Relaxed structures from a DFT study of F at the Σ5 (310)[001] symmetric tilt grain boundary in bcc Ta

They can include metastable forms and reference structures, such as a clean host or a free molecule. Learned potentials proposed many of the starting structures, and made any amorphous part.

A periodic cell (FTa152), relaxed in r2SCAN with the first 24 atoms held:
153
Lattice="9.9145 0 0 -3.3048 10.4508 0 0 0 27.0863" pbc="T T T"
Ta 5.351 3.346 0.003
Ta 3.698 8.571 0.003
Ta 8.88 0.221 0.756
Ta 2.652 3.876 0.762
Ta 7.227 5.446 0.756
Ta 1 9.101 0.762
Ta 0.131 5.196 1.032
Ta -1.521 10.422 1.032
Ta 4.112 1.633 1.996
Ta 0.39 2.349 1.955
Ta 2.46 6.859 1.996
Ta -1.262 7.575 1.955
Ta 3.286 4.246 25.09
Ta -0.436 4.962 25.131
Ta 1.633 9.471 25.09
Ta -2.088 10.188 25.131
Ta 0.958 2.584 26.054
Ta -0.695 7.809 26.054
Ta 3.478 1.263 26.324
Ta 8.053 2.833 26.33
Ta 1.826 6.488 26.324
Ta 6.401 8.059 26.33
Ta 6.177 0.733 27.083
Ta 4.524 5.959 27.083
Ta 7.129 2.409 2.047
Ta 5.476 7.635 2.046
Ta 5.134 4.539 2.741
Ta 3.481 9.765 2.742
Ta -1.276 4.448 3.169
Ta -2.928 9.676 3.169
Ta 2.111 4.323 3.303
Ta 0.459 9.551 3.302
Ta 2.072 1.287 4.118
Ta 8.652 1.285 4.099
Ta 0.42 6.51 4.117
Ta 7 6.509 4.096
Ta 5.458 1.309 4.272
Ta 3.807 6.532 4.27
Ta 7.029 3.423 5.133
Ta 5.378 8.649 5.13
Ta 0.398 3.339 5.236
Ta 3.787 3.342 5.22
Ta -1.254 8.566 5.229
Ta 2.137 8.568 5.215
Ta 0.429 0.255 6.228
Ta 7.051 0.262 6.227
Ta -1.224 5.478 6.227
Ta 5.396 5.485 6.228
Ta 3.704 0.224 6.255
Ta 2.054 5.441 6.252
Ta 2.07 2.32 7.297
Ta 8.69 2.331 7.297
Ta 5.418 2.363 7.269
Ta 0.419 7.552 7.278
Ta 3.768 7.595 7.255
Ta 7.042 7.562 7.285
Ta 3.684 4.458 8.299
Ta 7.069 4.466 8.288
Ta 2.036 9.697 8.293
Ta 5.415 9.7 8.293
Ta 0.428 4.38 8.389
Ta -1.206 9.62 8.38
Ta 2.022 6.506 9.22
Ta 3.679 1.269 9.255
Ta 0.459 1.303 9.433
Ta 7.051 1.296 9.42
Ta -1.184 6.535 9.411
Ta 5.387 6.526 9.397
Ta 5.362 3.477 10.224
Ta 3.697 8.718 10.242
Ta 7.078 8.603 10.342
Ta 8.717 3.367 10.361
Ta 2.333 3.24 10.777
Ta 0.723 8.525 10.756
Ta 0.366 5.414 11.418
Ta 2.022 0.18 11.481
Ta 3.351 6.13 11.484
Ta 8.74 0.223 11.567
Ta 4.999 0.967 11.578
Ta 7.062 5.452 11.559
Ta 5.61 7.726 12.411
Ta 7.303 2.61 12.529
Ta -1.273 7.577 12.574
Ta 0.208 2.353 12.766
Ta 4.74 3.882 12.76
Ta 3.241 9.187 12.837
Ta 2.039 4.461 13.503
Ta 1.314 7.103 13.507
Ta 2.902 1.858 13.552
Ta 0.49 9.711 13.578
F 7.122 8.262 13.91
Ta -0.673 5.045 14.237
Ta 3.964 6.436 14.252
Ta 5.581 1.429 14.372
Ta -2.253 10.339 14.359
Ta 8.098 0.212 14.582
Ta 6.411 5.054 14.595
Ta 1.074 2.809 15.575
Ta 7.895 2.879 15.555
Ta 4.026 3.586 15.554
Ta -0.407 7.963 15.64
Ta 2.638 8.685 15.601
Ta 5.983 8.113 15.689
Ta 1.471 5.867 16.248
Ta 3.059 0.704 16.353
Ta 7.808 6.007 16.69
Ta 9.538 0.768 16.769
Ta 6.14 0.871 16.882
Ta 4.421 6.111 16.861
Ta -2.066 9.12 17.645
Ta -0.405 3.949 17.672
Ta 6.142 3.92 17.672
Ta 1.147 9.121 17.79
Ta 4.509 9.193 17.768
Ta 2.764 3.901 17.858
Ta 1.227 1.788 18.711
Ta -0.451 7.015 18.668
Ta 4.458 1.871 18.78
Ta 7.854 1.895 18.806
Ta 2.803 7.1 18.798
Ta 6.182 7.1 18.79
Ta 1.191 4.957 19.805
Ta 4.552 4.996 19.83
Ta 7.818 4.957 19.782
Ta -0.437 10.165 19.775
Ta 2.885 10.22 19.826
Ta 6.186 10.198 19.813
Ta 2.843 2.841 20.831
Ta 1.186 8.065 20.828
Ta -0.435 2.879 20.869
Ta 6.191 2.886 20.856
Ta -2.08 8.099 20.851
Ta 4.54 8.11 20.875
Ta -0.462 5.964 21.848
Ta 1.204 0.733 21.859
Ta 4.585 0.737 21.861
Ta 2.932 5.964 21.869
Ta 7.828 0.821 21.966
Ta 6.183 6.045 21.953
Ta 4.611 3.928 22.808
Ta 2.956 9.154 22.815
Ta 1.228 3.906 22.969
Ta 7.806 3.903 22.993
Ta -0.426 9.127 22.963
Ta 6.159 9.129 22.998
Ta 2.923 1.717 23.784
Ta 1.268 6.941 23.784
Ta -0.464 1.841 23.921
Ta -2.114 7.065 23.919
Ta 5.948 1.932 24.344
Ta 4.296 7.158 24.342
Ta 6.292 5.023 25.038
Ta 4.641 10.25 25.042

A periodic cell (FTa152), relaxed in r2SCAN with the first 24 atoms held:
153
Lattice="9.9145 0 0 -3.3048 10.4508 0 0 0 27.0863" pbc="T T T"
Ta 5.351 3.346 0.003
Ta 3.698 8.571 0.003
Ta 8.88 0.221 0.756
Ta 2.652 3.876 0.762
Ta 7.227 5.446 0.756
Ta 1 9.101 0.762
Ta 0.131 5.196 1.032
Ta -1.521 10.422 1.032
Ta 4.112 1.633 1.996
Ta 0.39 2.349 1.955
Ta 2.46 6.859 1.996
Ta -1.262 7.575 1.955
Ta 3.286 4.246 25.09
Ta -0.436 4.962 25.131
Ta 1.633 9.471 25.09
Ta -2.088 10.188 25.131
Ta 0.958 2.584 26.054
Ta -0.695 7.809 26.054
Ta 3.478 1.263 26.324
Ta 8.053 2.833 26.33
Ta 1.826 6.488 26.324
Ta 6.401 8.059 26.33
Ta 6.177 0.733 27.083
Ta 4.524 5.959 27.083
Ta 7.119 2.412 2.045
Ta 5.466 7.635 2.048
Ta 5.122 4.546 2.742
Ta 3.469 9.771 2.744
Ta -1.291 4.455 3.166
Ta -2.94 9.679 3.168
Ta 2.098 4.331 3.302
Ta 0.442 9.555 3.302
Ta 2.052 1.289 4.123
Ta 8.638 1.292 4.089
Ta 0.402 6.519 4.117
Ta 6.979 6.516 4.095
Ta 5.435 1.318 4.271
Ta 3.785 6.543 4.279
Ta 7.002 3.435 5.122
Ta 5.357 8.66 5.135
Ta 0.378 3.346 5.228
Ta 3.758 3.351 5.225
Ta -1.287 8.577 5.239
Ta 2.106 8.578 5.217
Ta 0.399 0.263 6.235
Ta 7.019 0.274 6.212
Ta -1.26 5.494 6.217
Ta 5.364 5.5 6.23
Ta 3.666 0.228 6.259
Ta 2.017 5.454 6.256
Ta 2.042 2.328 7.311
Ta 5.364 2.385 7.26
Ta 8.665 2.361 7.276
Ta 0.366 7.571 7.283
Ta 3.725 7.611 7.256
Ta 6.992 7.57 7.305
Ta 3.633 4.485 8.307
Ta 7.028 4.51 8.28
Ta 1.979 9.714 8.289
Ta 5.356 9.715 8.297
Ta 0.401 4.402 8.375
Ta -1.275 9.629 8.417
Ta 1.939 6.516 9.229
Ta 3.627 1.283 9.296
Ta 6.988 1.357 9.32
Ta 0.414 1.284 9.442
Ta 5.317 6.536 9.415
Ta -1.23 6.564 9.415
Ta 5.315 3.487 10.204
Ta 3.595 8.725 10.226
Ta 8.711 3.384 10.319
Ta 6.982 8.622 10.398
Ta 2.236 3.316 10.737
Ta 0.647 8.482 10.839
Ta 2.073 0.127 11.446
Ta 8.461 0.277 11.4
Ta 5.116 0.854 11.488
Ta 0.25 5.423 11.511
Ta 7.066 5.495 11.535
Ta 3.202 6.2 11.533
Ta 7.275 2.83 12.508
Ta 5.586 7.67 12.494
Ta 0.228 2.502 12.726
Ta 4.754 4.039 12.716
Ta -1.497 7.659 12.849
Ta 3.139 9.052 12.834
F 9.601 0.425 13.178
Ta 2.969 1.873 13.509
Ta 2.077 4.472 13.535
Ta 1.216 7.076 13.583
Ta 0.49 9.718 13.58
Ta 5.723 1.353 14.251
Ta -0.617 4.967 14.32
Ta 3.917 6.495 14.326
Ta -2.096 10.19 14.514
Ta 6.479 5.218 14.559
Ta 4.787 10.34 14.678
Ta 7.918 2.835 15.522
Ta 4.171 3.583 15.509
Ta 6.241 8.065 15.529
Ta 1.197 2.794 15.605
Ta 2.528 8.744 15.602
Ta -0.457 8.028 15.669
Ta 3.202 0.689 16.333
Ta 1.51 5.855 16.308
Ta 9.561 0.765 16.746
Ta 7.894 5.98 16.725
Ta 6.178 0.879 16.846
Ta 4.539 6.091 16.863
Ta -0.365 3.916 17.653
Ta 6.226 3.909 17.667
Ta -2.008 9.147 17.675
Ta 4.563 9.138 17.691
Ta 2.853 3.882 17.833
Ta 1.197 9.12 17.866
Ta 1.275 1.783 18.707
Ta -0.397 6.994 18.697
Ta 4.516 1.859 18.795
Ta 7.896 1.862 18.794
Ta 2.859 7.072 18.788
Ta 6.245 7.078 18.798
Ta 1.245 4.934 19.79
Ta 7.866 4.944 19.79
Ta 4.594 4.975 19.817
Ta -0.406 10.165 19.809
Ta 2.944 10.207 19.832
Ta 6.218 10.175 19.803
Ta 2.879 2.838 20.832
Ta 1.229 8.055 20.835
Ta -0.396 2.868 20.859
Ta 6.227 2.876 20.859
Ta -2.049 8.091 20.859
Ta 4.572 8.098 20.859
Ta 1.225 0.731 21.858
Ta 4.617 0.73 21.871
Ta -0.428 5.954 21.851
Ta 2.963 5.956 21.866
Ta 7.858 0.81 21.958
Ta 6.205 6.035 21.954
Ta 4.633 3.922 22.815
Ta 2.982 9.145 22.817
Ta 1.248 3.901 22.968
Ta 7.827 3.898 22.989
Ta -0.404 9.124 22.969
Ta 6.175 9.123 22.992
Ta 2.938 1.712 23.784
Ta 1.284 6.934 23.783
Ta -0.449 1.839 23.918
Ta -2.102 7.062 23.917
Ta 5.96 1.926 24.345
Ta 4.308 7.151 24.346
Ta 6.303 5.023 25.04
Ta 4.651 10.248 25.041

A periodic cell (FTa152), relaxed in r2SCAN with the first 24 atoms held:
153
Lattice="9.9145 0 0 -3.3048 10.4508 0 0 0 27.0863" pbc="T T T"
Ta 5.351 3.346 0.003
Ta 3.698 8.571 0.003
Ta 8.88 0.221 0.756
Ta 2.652 3.876 0.762
Ta 7.227 5.446 0.756
Ta 1 9.101 0.762
Ta 0.131 5.196 1.032
Ta -1.521 10.422 1.032
Ta 4.112 1.633 1.996
Ta 0.39 2.349 1.955
Ta 2.46 6.859 1.996
Ta -1.262 7.575 1.955
Ta 3.286 4.246 25.09
Ta -0.436 4.962 25.131
Ta 1.633 9.471 25.09
Ta -2.088 10.188 25.131
Ta 0.958 2.584 26.054
Ta -0.695 7.809 26.054
Ta 3.478 1.263 26.324
Ta 8.053 2.833 26.33
Ta 1.826 6.488 26.324
Ta 6.401 8.059 26.33
Ta 6.177 0.733 27.083
Ta 4.524 5.959 27.083
Ta 7.119 2.414 2.045
Ta 5.465 7.637 2.05
Ta 5.118 4.549 2.741
Ta 3.468 9.774 2.744
Ta -1.293 4.459 3.169
Ta -2.944 9.685 3.168
Ta 2.093 4.334 3.303
Ta 0.441 9.561 3.302
Ta 2.05 1.299 4.127
Ta 8.631 1.3 4.095
Ta 0.4 6.528 4.113
Ta 6.977 6.523 4.096
Ta 5.434 1.325 4.278
Ta 3.78 6.548 4.279
Ta 6.993 3.443 5.131
Ta 5.348 8.672 5.126
Ta 0.372 3.354 5.233
Ta 3.757 3.36 5.227
Ta -1.291 8.592 5.231
Ta 2.106 8.594 5.22
Ta 0.393 0.279 6.234
Ta 7.009 0.287 6.227
Ta -1.268 5.5 6.217
Ta 5.357 5.508 6.23
Ta 3.663 0.243 6.26
Ta 2.011 5.468 6.253
Ta 2.039 2.349 7.318
Ta 5.355 2.39 7.276
Ta 8.649 2.369 7.29
Ta 0.361 7.588 7.273
Ta 3.724 7.63 7.259
Ta 6.986 7.589 7.292
Ta 3.632 4.504 8.309
Ta 7.01 4.506 8.284
Ta 1.963 9.738 8.316
Ta 5.358 9.725 8.285
Ta 0.392 4.417 8.37
Ta -1.268 9.658 8.399
Ta 1.935 6.558 9.207
Ta 3.591 1.314 9.332
Ta 0.395 1.322 9.443
Ta 7.016 1.357 9.377
Ta -1.248 6.58 9.385
Ta 5.309 6.556 9.412
Ta 5.297 3.466 10.223
Ta 3.642 8.796 10.231
Ta 8.7 3.392 10.345
Ta 6.981 8.632 10.354
Ta 2.176 3.39 10.665
Ta 0.604 8.514 10.816
Ta 5.134 0.765 11.448
Ta 1.89 0.197 11.497
Ta 0.235 5.462 11.461
Ta 7.062 5.524 11.477
Ta 3.166 6.304 11.522
Ta 8.558 0.315 11.643
Ta 7.231 2.82 12.513
Ta 5.586 7.833 12.504
Ta 0.206 2.412 12.746
Ta 4.783 4.238 12.704
Ta -1.552 7.675 12.818
Ta 3.026 9.04 12.813
Ta 2.988 1.935 13.402
Ta 2.036 4.519 13.465
Ta 0.375 9.731 13.534
Ta 1.136 7.093 13.566
Ta 5.66 1.209 14.172
Ta -0.624 4.968 14.286
Ta 3.859 6.615 14.346
Ta -2.29 10.326 14.305
Ta 6.538 5.534 14.431
Ta 4.783 10.325 14.592
Ta 8.176 2.756 15.401
Ta 4.035 3.733 15.371
Ta 6.266 8.091 15.516
Ta 1.228 2.815 15.562
Ta -0.589 8.034 15.603
Ta 2.396 8.781 15.569
F 6.034 2.77 15.809
Ta 3.162 0.678 16.261
Ta 1.501 5.859 16.287
Ta 9.581 0.723 16.73
Ta 7.905 5.933 16.745
Ta 6.214 0.787 16.893
Ta 4.585 6.083 16.867
Ta -0.336 3.892 17.655
Ta 6.248 3.906 17.722
Ta -2.003 9.142 17.685
Ta 4.534 9.098 17.676
Ta 2.882 3.855 17.803
Ta 1.161 9.126 17.857
Ta 1.278 1.774 18.683
Ta -0.386 6.978 18.697
Ta 4.514 1.82 18.793
Ta 7.924 1.831 18.808
Ta 2.84 7.046 18.772
Ta 6.249 7.059 18.808
Ta 1.259 4.919 19.782
Ta 7.884 4.942 19.798
Ta 4.593 4.962 19.818
Ta -0.411 10.158 19.81
Ta 2.944 10.186 19.83
Ta 6.213 10.157 19.795
Ta 2.878 2.827 20.819
Ta 1.227 8.046 20.826
Ta -0.387 2.857 20.857
Ta 6.236 2.87 20.857
Ta -2.052 8.083 20.861
Ta 4.569 8.08 20.856
Ta 1.226 0.72 21.859
Ta 4.615 0.719 21.872
Ta -0.423 5.945 21.852
Ta 2.958 5.942 21.861
Ta 7.863 0.799 21.962
Ta 6.204 6.027 21.963
Ta 4.632 3.91 22.811
Ta 2.978 9.134 22.813
Ta 1.25 3.89 22.962
Ta 7.831 3.89 22.989
Ta -0.405 9.116 22.973
Ta 6.175 9.116 22.993
Ta 2.94 1.707 23.785
Ta 1.284 6.928 23.783
Ta -0.448 1.831 23.919
Ta -2.104 7.056 23.92
Ta 5.962 1.923 24.343
Ta 4.307 7.145 24.343
Ta 6.301 5.019 25.037
Ta 4.647 10.244 25.037

A periodic cell (FTa152), relaxed in r2SCAN with the first 24 atoms held:
153
Lattice="9.9145 0 0 -3.3048 10.4508 0 0 0 27.0863" pbc="T T T"
Ta 5.351 3.346 0.003
Ta 3.698 8.571 0.003
Ta 8.88 0.221 0.756
Ta 2.652 3.876 0.762
Ta 7.227 5.446 0.756
Ta 1 9.101 0.762
Ta 0.131 5.196 1.032
Ta -1.521 10.422 1.032
Ta 4.112 1.633 1.996
Ta 0.39 2.349 1.955
Ta 2.46 6.859 1.996
Ta -1.262 7.575 1.955
Ta 3.286 4.246 25.09
Ta -0.436 4.962 25.131
Ta 1.633 9.471 25.09
Ta -2.088 10.188 25.131
Ta 0.958 2.584 26.054
Ta -0.695 7.809 26.054
Ta 3.478 1.263 26.324
Ta 8.053 2.833 26.33
Ta 1.826 6.488 26.324
Ta 6.401 8.059 26.33
Ta 6.177 0.733 27.083
Ta 4.524 5.959 27.083
Ta 7.118 2.409 2.049
Ta 5.467 7.637 2.045
Ta 5.121 4.546 2.744
Ta 3.469 9.772 2.742
Ta -1.288 4.453 3.169
Ta -2.943 9.681 3.166
Ta 2.094 4.33 3.302
Ta 0.446 9.556 3.302
Ta 2.054 1.294 4.117
Ta 8.631 1.291 4.095
Ta 0.4 6.515 4.124
Ta 6.985 6.518 4.089
Ta 5.436 1.318 4.279
Ta 3.783 6.543 4.272
Ta 7.009 3.435 5.135
Ta 5.349 8.661 5.122
Ta 0.364 3.353 5.239
Ta 3.757 3.354 5.217
Ta -1.274 8.572 5.229
Ta 2.105 8.576 5.226
Ta 0.392 0.268 6.217
Ta 7.016 0.274 6.23
Ta -1.254 5.489 6.235
Ta 5.366 5.499 6.212
Ta 3.669 0.229 6.256
Ta 2.012 5.454 6.259
Ta 2.018 2.347 7.282
Ta 8.643 2.345 7.305
Ta 5.378 2.386 7.256
Ta 0.391 7.553 7.314
Ta 3.709 7.609 7.262
Ta 7.012 7.586 7.275
Ta 3.629 4.489 8.291
Ta 7.007 4.49 8.297
Ta 1.98 9.711 8.309
Ta 5.375 9.735 8.28
Ta 0.376 4.405 8.418
Ta -1.252 9.627 8.376
Ta 3.59 1.291 9.227
Ta 1.973 6.51 9.305
Ta 5.336 6.583 9.318
Ta 0.421 1.339 9.414
Ta 6.968 1.309 9.416
Ta -1.24 6.509 9.442
Ta 5.247 3.499 10.227
Ta 3.662 8.709 10.204
Ta 7.059 8.609 10.32
Ta 8.631 3.395 10.398
Ta 0.574 8.549 10.729
Ta 2.298 3.254 10.842
Ta 0.418 5.349 11.446
Ta 6.803 5.503 11.401
Ta 1.899 0.2 11.512
Ta 8.719 0.269 11.531
Ta 4.848 0.976 11.534
Ta 3.478 6.06 11.482
Ta 7.236 2.442 12.494
Ta 5.616 8.057 12.508
Ta -1.427 7.727 12.725
Ta 3.101 9.274 12.713
Ta 4.789 3.818 12.839
Ta 0.151 2.433 12.853
F 7.943 5.653 13.179
Ta 1.318 7.099 13.502
Ta 0.422 9.696 13.534
Ta 2.863 1.848 13.586
Ta 2.14 4.491 13.58
Ta 4.071 6.574 14.248
Ta 5.565 1.269 14.329
Ta -2.271 10.19 14.322
Ta -0.446 4.968 14.512
Ta 8.129 -0.001 14.558
Ta 6.437 5.111 14.68
Ta 7.891 2.839 15.529
Ta 6.263 8.06 15.521
Ta 2.52 8.805 15.506
Ta 4.176 3.517 15.606
Ta -0.456 8.017 15.603
Ta 1.19 2.803 15.67
Ta 3.158 0.628 16.311
Ta 1.547 5.915 16.331
Ta 9.544 0.754 16.726
Ta 7.905 5.99 16.746
Ta 4.522 6.105 16.845
Ta 6.19 0.863 16.864
Ta -0.358 3.922 17.676
Ta 6.213 3.912 17.691
Ta -2.019 9.14 17.652
Ta 4.573 9.133 17.667
Ta 1.2 9.106 17.829
Ta 2.847 3.895 17.867
Ta 1.254 1.768 18.697
Ta -0.379 7.008 18.706
Ta 4.51 1.845 18.788
Ta 7.896 1.852 18.799
Ta 2.862 7.084 18.795
Ta 6.242 7.087 18.793
Ta 1.245 4.939 19.81
Ta 7.868 4.95 19.803
Ta 4.595 4.981 19.832
Ta -0.408 10.159 19.788
Ta 2.941 10.2 19.817
Ta 6.212 10.169 19.79
Ta 2.88 2.829 20.835
Ta 1.225 8.063 20.832
Ta -0.398 2.865 20.859
Ta 6.223 2.872 20.859
Ta -2.05 8.093 20.858
Ta 4.574 8.101 20.859
Ta 1.224 0.728 21.851
Ta 4.615 0.73 21.866
Ta -0.428 5.956 21.858
Ta 2.964 5.955 21.871
Ta 7.856 0.809 21.954
Ta 6.205 6.036 21.958
Ta 4.634 3.919 22.817
Ta 2.98 9.147 22.815
Ta 1.248 3.898 22.969
Ta 7.827 3.897 22.992
Ta -0.405 9.126 22.968
Ta 6.174 9.123 22.989
Ta 2.937 1.709 23.783
Ta 1.285 6.937 23.784
Ta -0.45 1.836 23.918
Ta -2.102 7.064 23.918
Ta 5.96 1.925 24.346
Ta 4.307 7.152 24.344
Ta 6.303 5.023 25.041
Ta 4.65 10.247 25.04

A periodic cell (FTa152), relaxed in r2SCAN with the first 24 atoms held:
153
Lattice="9.9145 0 0 -3.3048 10.4508 0 0 0 27.0863" pbc="T T T"
Ta 5.351 3.346 0.003
Ta 3.698 8.571 0.003
Ta 8.88 0.221 0.756
Ta 2.652 3.876 0.762
Ta 7.227 5.446 0.756
Ta 1 9.101 0.762
Ta 0.131 5.196 1.032
Ta -1.521 10.422 1.032
Ta 4.112 1.633 1.996
Ta 0.39 2.349 1.955
Ta 2.46 6.859 1.996
Ta -1.262 7.575 1.955
Ta 3.286 4.246 25.09
Ta -0.436 4.962 25.131
Ta 1.633 9.471 25.09
Ta -2.088 10.188 25.131
Ta 0.958 2.584 26.054
Ta -0.695 7.809 26.054
Ta 3.478 1.263 26.324
Ta 8.053 2.833 26.33
Ta 1.826 6.488 26.324
Ta 6.401 8.059 26.33
Ta 6.177 0.733 27.083
Ta 4.524 5.959 27.083
Ta 7.124 2.412 2.045
Ta 5.473 7.638 2.045
Ta 5.127 4.541 2.746
Ta 3.475 9.774 2.741
Ta -1.279 4.454 3.169
Ta -2.932 9.68 3.167
Ta 2.104 4.33 3.3
Ta 0.452 9.561 3.301
Ta 2.063 1.297 4.128
Ta 8.649 1.296 4.095
Ta 0.417 6.526 4.11
Ta 6.991 6.518 4.098
Ta 5.449 1.331 4.27
Ta 3.8 6.545 4.27
Ta 7.013 3.436 5.127
Ta 5.37 8.668 5.134
Ta 0.38 3.358 5.237
Ta 3.777 3.367 5.229
Ta -1.263 8.582 5.228
Ta 2.136 8.594 5.206
Ta 0.419 0.267 6.236
Ta 7.046 0.294 6.225
Ta -1.252 5.496 6.219
Ta 5.388 5.507 6.228
Ta 3.696 0.238 6.255
Ta 2.044 5.472 6.251
Ta 3.781 7.638 7.248
Ta 2.045 2.32 7.276
Ta 5.407 2.38 7.268
Ta 8.672 2.353 7.302
Ta 0.388 7.586 7.263
Ta 7.032 7.58 7.312
Ta 0.351 4.44 8.322
Ta 3.69 4.482 8.279
Ta 7.041 4.49 8.293
Ta 2.032 9.715 8.297
Ta 5.42 9.724 8.299
Ta -1.236 9.641 8.405
Ta 2.042 6.79 9.2
Ta 3.66 1.27 9.259
Ta 7.032 1.317 9.43
Ta -1.203 6.539 9.43
Ta 5.351 6.537 9.43
Ta 0.461 1.318 9.456
F 1.998 4.697 9.79
Ta 5.37 3.47 10.24
Ta 3.739 8.812 10.265
Ta 8.703 3.367 10.386
Ta 7.071 8.58 10.37
Ta 0.665 8.541 10.846
Ta 2.452 3.006 11.035
Ta 0.287 5.465 11.524
Ta 1.977 0.137 11.55
Ta 8.722 0.256 11.605
Ta 4.947 0.954 11.602
Ta 7.06 5.472 11.597
Ta 3.349 6.331 11.633
Ta 7.287 2.635 12.537
Ta 5.673 7.863 12.547
Ta 0.209 2.353 12.817
Ta 4.746 3.919 12.793
Ta -1.442 7.585 12.81
Ta 3.123 9.165 12.831
Ta 2.063 4.463 13.566
Ta 1.248 7.085 13.577
Ta 0.44 9.683 13.617
Ta 2.905 1.824 13.65
Ta 5.62 1.344 14.348
Ta -0.651 4.976 14.277
Ta 3.946 6.537 14.322
Ta -2.276 10.177 14.353
Ta 8.132 0.012 14.593
Ta 6.465 5.208 14.573
Ta 7.871 2.845 15.53
Ta 6.2 8.064 15.527
Ta 1.11 2.789 15.629
Ta 4.133 3.589 15.563
Ta -0.529 7.987 15.631
Ta 2.521 8.765 15.581
Ta 1.467 5.876 16.313
Ta 3.105 0.667 16.366
Ta 9.536 0.738 16.748
Ta 7.871 5.959 16.731
Ta 6.153 0.861 16.884
Ta 4.493 6.102 16.869
Ta -0.395 3.909 17.67
Ta 6.185 3.903 17.688
Ta -2.046 9.126 17.671
Ta 4.541 9.136 17.701
Ta 2.802 3.889 17.849
Ta 1.153 9.105 17.839
Ta 1.238 1.769 18.704
Ta -0.419 6.992 18.697
Ta 4.479 1.854 18.794
Ta 7.869 1.852 18.806
Ta 2.825 7.077 18.79
Ta 6.214 7.072 18.801
Ta 1.217 4.934 19.8
Ta 7.84 4.938 19.795
Ta 4.566 4.974 19.828
Ta -0.431 10.158 19.797
Ta 2.912 10.197 19.829
Ta 6.191 10.165 19.802
Ta 2.855 2.829 20.834
Ta 1.203 8.054 20.833
Ta -0.42 2.86 20.865
Ta 6.204 2.868 20.862
Ta -2.071 8.085 20.861
Ta 4.552 8.093 20.863
Ta 1.208 0.723 21.859
Ta 4.598 0.725 21.872
Ta -0.446 5.95 21.856
Ta 2.945 5.952 21.872
Ta 7.84 0.806 21.962
Ta 6.189 6.032 21.959
Ta 4.618 3.917 22.814
Ta 2.967 9.143 22.815
Ta 1.234 3.896 22.97
Ta 7.815 3.894 22.993
Ta -0.418 9.12 22.968
Ta 6.163 9.119 22.994
Ta 2.928 1.71 23.785
Ta 1.275 6.936 23.784
Ta -0.459 1.835 23.921
Ta -2.111 7.06 23.92
Ta 5.953 1.925 24.345
Ta 4.301 7.15 24.344
Ta 6.296 5.02 25.039
Ta 4.644 10.245 25.04
